First-principles data

Y3Ir [Pnma], (001) surface, ending in Ir over Y by r2SCAN → surface energy 1.28 J/m²
InGeS3 [P-31m], P_S by r2SCAN+rVV10 with HSE06 band edges → unpaired electrons (charge +1) 0.00, unpaired electrons (charge 0) 1, unpaired electrons (charge -1) 0.00
Rh3Nb [Pm-3m], single Nb ↔ Rh site swap, charge: 0 by r2SCAN → energy to exchange two nearby atoms 2.89 eV
InTeO3Cl [P2_1/c], neutral Vac_Cl, under chlorine-rich conditions by r2SCAN+rVV10 → formation energy 3.87 eV
NiAl0.5Sc0.5 [Pm-3m], random-alloy phase by r2SCAN → mixing energy 24.5 meV/atom, interaction parameter 0.196 eV per shared site, density 5.76 g/cm³, volume above Vegard's law 0.6 %
Cu2CdSnTe2.5S1.5 [I-42m], random-alloy phase by r2SCAN+rVV10 → formation energy -0.32 eV per atom
AlHg2AgTe4 [I-42m], N_Te by DD-RSH-CAM → transition level above valence band (0/-1) 0.02 eV, transition level below conduction band (0/-1) 1.19 eV
InCrO4F [C2/m], (11-1) surface, ending in O (out of CrO) over Cr (out of CrO) and 2 O, from the bulk band edges by HSE06 → electron affinity 6.13 eV
Hf3Sr2O8 [C2/m], O_i by r2SCAN with HSE06 band edges → unpaired electrons (charge +2) 0.00, unpaired electrons (charge +1) 1, unpaired electrons (charge 0) 0.00, unpaired electrons (charge -1) 1, unpaired electrons (charge -2) 0.00
(10-14) B6C surface [R-3m], B-terminated, with 2 B beneath by r2SCAN → tensile surface stress averaged over directions -4.1 N/m
HfZrO4 [Pc], Mg on Hf's site next to Y on Zr's site, an ordered alloy by HSE06 (remark: the host may rearrange around Mg_Hf–Y_Zr(+1)) → net spin moment (charge +1) 2 μB
AgNi(CO3)2 [C2/c], (11-1) surface, ending in 2 O over C, from the bulk band edges by HSE06 → electron affinity 6.10 eV